{"formula": "amorphous Si3N4 with 4.3 NH2 and 4.3 NH per nm²", "case": "reaction Ru(tmm)(CO)3 → Ru(tmm)(CO)2* + CO (Ru(tmm)(CO)3 = tricarbonyl(trimethylenemethane)ruthenium) at a full inhibitor layer of trichloro(propyl)silane (bound by Si(nPr)Cl3 + H* → SiC3H7Cl2* + HCl; 2.6 per nm²), less one molecule per cell,, 1.16 nm² cell, gas at 10 Pa", "xc": "transition-state theory on optB88-vdW//r²SCAN+rVV10", "remark": "not checked against measurements; an unconfirmed saddle; its edge-sharing tetrahedra may be unusually reactive; one patch of a glass that a learned potential made; the slab has a lower form; with estimated vibrations", "Arrhenius activation energy referenced to the adsorbed state at 250 °C [eV]": 1.91, "log10 of the forward rate constant from the adsorbed state (s⁻¹) at 250 °C": -4.9, "common logarithm of the rate coefficient for the reverse process (per second) at 250 °C": 11.2, "log10 of the reactive sticking probability at 250 °C": -17.2}
{"formula": "bare Ru(0001) surface", "case": "reaction Ru(EtCp)(dmpd) → C14H19Ru* + H* (by C-H scission; Ru(EtCp)(dmpd) = (2,4-dimethylpentadienyl)(ethylcyclopentadienyl)ruthenium) at a full inhibitor layer of 3-hexyne (bound by hexyne → C6H9* + ½ H2; 3.2 per nm²), less one molecule per cell,, cell footprint 1.57 nm², gas pressure set to 10 Pa", "xc": "transition-state theory on optB88-vdW//r²SCAN+rVV10", "remark": "not checked against measurements; an unconfirmed saddle; with estimated vibrations", "Arrhenius activation energy referenced to the adsorbed state at 250 °C [eV]": 1.37, "log10 of the forward rate constant from the adsorbed state (s⁻¹) at 250 °C": 0.8, "common logarithm of the rate coefficient for the reverse process (per second) at 250 °C": 8.7, "log10 of the reactive sticking probability at 250 °C": -11.5}
{"formula": "a-SiO2 (4.1 OH/nm²)", "case": "reaction [C2H3O2]* + MoOF4 → F* + [C2H3O2]MoOF3 at a full inhibitor layer of acetic acid (bound by AcOH + OH* → C2H3O2* + H2O; 3.4 per nm²), cell footprint 1.45 nm², gas pressure set to 10 Pa", "xc": "transition-state theory on ωB97M-V//r²SCAN+rVV10", "remark": "not checked against measurements; from a constrained structure, not a true saddle; one patch of a glass that a learned potential made; the slab has a lower form; with estimated vibrations", "Arrhenius activation energy referenced to the adsorbed state at 400 °C [eV]": 0.74, "log10 of the forward rate constant from the adsorbed state (s⁻¹) at 400 °C": 7.7, "common logarithm of the rate coefficient for the reverse process (per second) at 400 °C": 7.6, "log10 of the reactive sticking probability at 400 °C": -2.0}
{"formula": "bare W(110)", "case": "reaction Hf(NEtMe)4 → C12H31HfN4* + H* (by C-H scission; Hf(NEtMe)4 = tetrakis(ethylmethylamido)hafnium) at a full inhibitor layer of ethanol (bound by EtOH → C2H5O* + ½ H2; 6.7 per nm²), less one molecule per cell,, 1.48 nm² cell, gas at 10 Pa", "xc": "transition-state theory on rev-vdW-DF2//r²SCAN+rVV10", "remark": "not checked against measurements; the reference layer relaxed to a lower form; with estimated vibrations", "Arrhenius activation energy referenced to the adsorbed state at 250 °C [eV]": 1.74, "log10 of the forward rate constant from the adsorbed state (s⁻¹) at 250 °C": -7.4, "common logarithm of the rate coefficient for the reverse process (per second) at 250 °C": 4.6, "log10 of the reactive sticking probability at 250 °C": -22.0}